DFT results

formula, symmetry, system, functional, remark, result
Na2BeSnP2, P3m1, -, HSE06, -, electron effective mass m* 0.41 m_0
2H-LiS2Ta, -, -, PBEsol, -, electron effective mass m* 0.46 m_0
RbCdSbCl6, P312, -1.2% biaxial strain in the (0001) plane, HSE06+BSE, -, lowest direct exciton binding energy 1.071 eV; lowest optically allowed excitonic transition energy 3.363 eV; real part of the complex refractive index at 589 nm with excitonic effects 2.044
O8Pb2Zr3, "C2/m, No. 12", "+1.5% equibiaxial strain in (010), other strain components zero", MN12-SX, -, calculated smallest direct gap 4.771 eV
V2CoIrSi2, P-4m2, +2% uniaxial strain along [110], HSE06, -, mean strain normal to the load axis -0.626 %
chalcopyrite cadmium tin phosphide, -, -1% isotropic strain within the (100) plane, PET-OMat-S (machine-learned potential), -, E_strained − E_unstrained 1.236 meV atom⁻¹; average in-plane stress (tensile positive) -0.788 GPa
HfO7SnZn3, "I4mm, No. 107", -, MACE-MPA-0 (machine-learned potential), -, min. optical phonon freq. at Γ (imag. as negative) -244.6 cm-1
Ga6Al2Se5S3, P3m1, -, r²SCAN+D3(BJ), -, cell volume per atom 23.4 Å^3/atom
HfMo7, "P4/mmm, No. 123", -, PBEsol, -, density of electronic states g(E) within roughly 0.2 eV on either side of the Fermi level 0.503 states/eV per atom
Li3Pd2PtSi3Y3, "Imm2, No. 44", -, r²SCAN, -, formation enthalpy -0.79 eV per atom
NbSe4Te2V2, "P3m1, No. 156", without spin polarization, LDA, -, density of electronic states g(E) within roughly 0.2 eV on either side of the Fermi level 1.297 states/eV per atom
CMoNTi, "P4/mmm, No. 123", -, r²SCAN, without LO-TO splitting, top zone-centre optical mode 564 cm-1
Pd2Si3, "P63/mmc, No. 194", -, MS0, -, cell volume per atom 15.5 Å^3/atom
MnSe8Ti4, "C2/m, No. 12", -, PBEsol+DMFT, -, largest screened d-shell local moment in the paramagnetic phase 3.689 μB; highest instantaneous on-site magnetic moment of the d electrons 3.832 μB
B4Ir2Ti, "Immm, No. 71", -, RPA@r²SCAN, doubtful: it includes the strain energy of another functional's geometry, formation enthalpy -0.47 eV per atom
Ag3AlB8, "P6/mmm, No. 191", -, SG4, -, density of electronic states g(E) within roughly 0.4 eV on either side of the Fermi level 0.233 states/eV per atom
AlSn4Tl3, "Cmmm, No. 65", -, WC, doubtful, density of electronic states g(E) within roughly 0.2 eV on either side of the Fermi level 0.398 states/eV per atom
Ce2Pt4Sn3Zn, "P-4m2, No. 115", -, r²SCAN, -, net magnetic moment μ 0.19 μB/atom
HfMoS6Zr, "P-31c, No. 163", -, r²SCAN+D3(BJ), -, calculated band gap 0.00 eV
C4H12Br4FeP, "F-43m, No. 216", -1% isotropic strain within the (001) plane, r²SCAN+D3(BJ), -, min. optical phonon freq. at Γ (imag. as negative) 35.93 cm-1
CoNi2PtSi8, "R-3m, No. 166", at 6 GPa, HISS, -, density of electronic states g(E) within roughly 0.4 eV on either side of the Fermi level 0.114 states/eV per atom
Ca2UP2O10, C2/m, -, HSE06+BSE, doubtful, lowest direct exciton binding energy 2.512 eV; lowest optically allowed excitonic transition energy 3.175 eV
Ba2GaO8Sc3, "P3, No. 143", -, revTPSS, -, calculated smallest direct gap 3.739 eV
FeRh5, "P4/mmm, No. 123", -, AM05, not the ground state, net magnetic moment μ 0.41 μB/atom
IrMn3, "Pm-3m, No. 221", -, PBEsol, -, net magnetic moment μ 0.21 μB/atom
CuMg2Ru, "P4/mmm, No. 123", +1% isotropic strain within the (110) plane, PBEsol, -, density of electronic states g(E) within roughly 0.2 eV on either side of the Fermi level 0.453 states/eV per atom; mean Fermi velocity ⟨v_F⟩ 4.482 10⁵ m/s; E_strained − E_unstrained 1.577 meV atom⁻¹; average in-plane stress (tensile positive) 1.771 GPa
C11H17NS3, "P1, No. 1", -, LDA, doubtful, orientationally averaged effective hole mass (harmonic average) 4.859 m_0
H3Li3MoO3, "R3, No. 146", -, PET-OMAD-S (machine-learned potential), -, VRH shear modulus G 35.00 GPa; E_VRH 83.94 GPa; C11 111.8 GPa; C12 31.77 GPa; C13 8.89 GPa; C33 99.75 GPa
TiSi (titanium monosilicide), "P4/mmm, No. 123", with the lattice vectors of TiAl, SCAN, doubtful, density of electronic states g(E) within roughly 0.2 eV on either side of the Fermi level 0.588 states/eV per atom
MoSe4Ta2, "C2/m, No. 12", -, BEEF-vdW, doubtful: it includes the strain energy of another functional's geometry, formation enthalpy -0.50 eV per atom
Si, Ia-3, -3% uniaxial strain along [110], GFN1-xTB (tight binding), -, E_strained − E_unstrained 6.112 meV atom⁻¹; tension-positive uniaxial stress -3.192 GPa
Ta4Sb2AsP, P-3m1, -, HISS, doubtful: it relaxed to a cell whose proportions differ from the given one's by over 8%, calculated band gap 0.00 eV